First-principles data

Calculations on a phosphorus atom occupying an oxygen lattice site in monoclinic HfO2 (oxygen site having 4 hafnium neighbours, mean distance 2.20 Å, excess of spin-up over spin-down worth 1 μB at charge +4 and 0 μB at charge +3) with DFT-r2SCAN (remark: it has rearranged away from the named sites; one charge is never the lowest (negative U); such values missed their lab check) yield a reorganisation energy λ for q = +4, starting at the q = +3 equilibrium geometry of 0.87 eV, an electron–phonon coupling strength (Huang–Rhys factor) in charge state +4, from the geometry of charge state +3 of 23, a ħω_eff, charge state q = +4, along the +4/+3 configuration coordinate of 30 meV, a reorganisation energy λ for q = +3, starting at the q = +4 equilibrium geometry of 0.90 eV, an electron–phonon coupling strength (Huang–Rhys factor) in charge state +3, from the geometry of charge state +4 of 24 and a ħω_eff, charge state q = +3, along the +4/+3 configuration coordinate of 30 meV. With DFT-r2SCAN, we obtain for an iridium atom occupying a silicon lattice site in alpha-quartz SiO2 [P3221] (total magnetic moment 0 μB for q = +1 and 1 μB for q = 0, metastable configuration at q = 0) (remark: such values missed their lab check) a reorganisation energy λ for q = +1, starting at the q = 0 equilibrium geometry of 1.12 eV, an electron–phonon coupling strength (Huang–Rhys factor) in charge state +1, from the geometry of charge state 0 of 40, a ħω_eff, charge state q = +1, along the +1/0 configuration coordinate of 21 meV, a reorganisation energy λ for q = 0, starting at the q = +1 equilibrium geometry of 1.37 eV, an electron–phonon coupling strength (Huang–Rhys factor) in charge state 0, from the geometry of charge state +1 of 42 and a ħω_eff, charge state q = 0, along the +1/0 configuration coordinate of 27 meV. Calculations on Sb on Si's site in beta-Si3N4 [P63/m] (net spin 1 μB at charge -2 and 0 μB at charge -3) with DFT-HSE06 (remark: it has rearranged away from the named sites; such values missed their lab check) yield a reorganisation energy λ for q = -2, starting at the q = -3 equilibrium geometry of 1.49 eV and a reorganisation energy λ for q = -3, starting at the q = -2 equilibrium geometry of 1.19 eV. With DFT-r2SCAN, we obtain for a silver atom occupying a gallium lattice site in InGaZnO4 [P2/m] (ordered cations, spin moment of 0 μB in the 0 charge state and 1 μB in the -1 charge state) (remark: such values missed their lab check) a reorganisation energy λ for q = 0, starting at the q = -1 equilibrium geometry of 0.68 eV, an electron–phonon coupling strength (Huang–Rhys factor) in charge state 0, from the geometry of charge state -1 of 14, a ħω_eff, charge state q = 0, along the 0/-1 configuration coordinate of 40 meV, a reorganisation energy λ for q = -1, starting at the q = 0 equilibrium geometry of 0.79 eV, an electron–phonon coupling strength (Huang–Rhys factor) in charge state -1, from the geometry of charge state 0 of 17 and a ħω_eff, charge state q = -1, along the 0/-1 configuration coordinate of 39 meV. With DD-r2SCAN, we obtain for a carbon–silicon divacancy in 4H-SiC (Si on h and C on k, m = 2 μB at charge 0, m = 1 μB at charge -1, q = -1 in a metastable configuration) (remark: the spin is unsure; such values missed their lab check) a reorganisation energy λ for q = 0, starting at the q = -1 equilibrium geometry of 0.34 eV, an electron–phonon coupling strength (Huang–Rhys factor) in charge state 0, from the geometry of charge state -1 of 5.9, a ħω_eff, charge state q = 0, along the 0/-1 configuration coordinate of 49 meV, a reorganisation energy λ for q = -1, starting at the q = 0 equilibrium geometry of 0.37 eV, an electron–phonon coupling strength (Huang–Rhys factor) in charge state -1, from the geometry of charge state 0 of 5.7 and a ħω_eff, charge state q = -1, along the 0/-1 configuration coordinate of 57 meV. With HISS, we obtain for a potassium atom occupying a gallium lattice site in wurtzite GaN (μ_tot(q = +1) = 1 μB, μ_tot(q = 0) = 2 μB) (remark: the spin is unsure; may be a broken-symmetry spin state; such values missed their lab check) a reorganisation energy λ for q = +1, starting at the q = 0 equilibrium geometry of 0.72 eV, an electron–phonon coupling strength (Huang–Rhys factor) in charge state +1, from the geometry of charge state 0 of 19, a ħω_eff, charge state q = +1, along the +1/0 configuration coordinate of 33 meV, a reorganisation energy λ for q = 0, starting at the q = +1 equilibrium geometry of 0.75 eV, an electron–phonon coupling strength (Huang–Rhys factor) in charge state 0, from the geometry of charge state +1 of 18 and a ħω_eff, charge state q = 0, along the +1/0 configuration coordinate of 36 meV. Calculations on a substitutional antimony impurity adjacent to chlorine in an interstitial position in diamond cubic Si [Fd-3m] (μ_tot(q = +2) = 0 μB, μ_tot(q = +1) = 1 μB) with DD-r2SCAN (remark: one charge is never the lowest (negative U); the pair isn't bound at some charges; such values missed their lab check) yield a reorganisation energy λ for q = +2, starting at the q = +1 equilibrium geometry of 0.30 eV, an electron–phonon coupling strength (Huang–Rhys factor) in charge state +2, from the geometry of charge state +1 of 12, a ħω_eff, charge state q = +2, along the +2/+1 configuration coordinate of 26 meV, a ħω_eff, charge state q = +1, along the +2/+1 configuration coordinate of 17 meV and a PL FWHM (0 K, hole capture, initial charge +1) of 0.20 eV. With DD-r2SCAN, we obtain for a manganese atom occupying a lanthanum lattice site in hexagonal La2O3 (total magnetic moment 3 μB for q = +1 and 4 μB for q = 0, metastable configuration at q = 0) (remark: one charge is never the lowest (negative U); such values missed their lab check) a reorganisation energy λ for q = +1, starting at the q = 0 equilibrium geometry of 1.49 eV, an electron–phonon coupling strength (Huang–Rhys factor) in charge state +1, from the geometry of charge state 0 of 36, a ħω_eff, charge state q = +1, along the +1/0 configuration coordinate of 38 meV, a reorganisation energy λ for q = 0, starting at the q = +1 equilibrium geometry of 1.69 eV, an electron–phonon coupling strength (Huang–Rhys factor) in charge state 0, from the geometry of charge state +1 of 44 and a ħω_eff, charge state q = 0, along the +1/0 configuration coordinate of 35 meV. Calculations on a tantalum atom occupying a silicon lattice site in zinc blende SiGe (chemically ordered alloy, total spin moment of 1 μ_B in the 0 charge state and 2 μ_B in the -1 charge state) with DFT-HSE06 (remark: such values missed their lab check) yield a reorganisation energy λ for q = 0, starting at the q = -1 equilibrium geometry of 0.03 eV, an electron–phonon coupling strength (Huang–Rhys factor) in charge state 0, from the geometry of charge state -1 of 1.6, a ħω_eff, charge state q = 0, along the 0/-1 configuration coordinate of 19 meV, a reorganisation energy λ for q = -1, starting at the q = 0 equilibrium geometry of 0.03 eV, an electron–phonon coupling strength (Huang–Rhys factor) in charge state -1, from the geometry of charge state 0 of 1.6 and a ħω_eff, charge state q = -1, along the 0/-1 configuration coordinate of 19 meV. With r2SCAN+rVV10 with HSE06 band edges, we obtain for interstitial Mo in rhombohedral Sb2Te3 [R-3m] (remark: an unsure finite-size correction; a lower state may be missing; unreliable, as a larger cell changes the relaxation energy greatly; this method missed its lab check on levels) a dFC (electron capture, initial charge state +1) of 0.17 eV. With DD-r2SCAN, we obtain for interstitial C in α-Al2O3 [R-3c] (net spin 0 μB at charge +4 and 1 μB at charge +3, in a metastable form at charge +3) (remark: the same atoms are lower as another defect; an unsure charge correction; from an extrapolated curve; such values missed their lab check) a reorganisation energy λ for q = +3, starting at the q = +4 equilibrium geometry of 2.03 eV and an electron–phonon coupling strength (Huang–Rhys factor) in charge state +3, from the geometry of charge state +4 of 40. Calculations on a ruthenium atom occupying a zirconium lattice site in monoclinic ZrO2 [P21/c] (total magnetic moment 1 μB for q = -3 and 0 μB for q = -4, metastable configuration at q = -4) with DD-r2SCAN (remark: one charge is never the lowest (negative U); it has rearranged away from the named sites; such values missed their lab check) yield a reorganisation energy λ for q = -3, starting at the q = -4 equilibrium geometry of 0.96 eV, an electron–phonon coupling strength (Huang–Rhys factor) in charge state -3, from the geometry of charge state -4 of 35, a ħω_eff, charge state q = -3, along the -3/-4 configuration coordinate of 21 meV, a reorganisation energy λ for q = -4, starting at the q = -3 equilibrium geometry of 0.95 eV, an electron–phonon coupling strength (Huang–Rhys factor) in charge state -4, from the geometry of charge state -3 of 31 and a ħω_eff, charge state q = -4, along the -3/-4 configuration coordinate of 25 meV.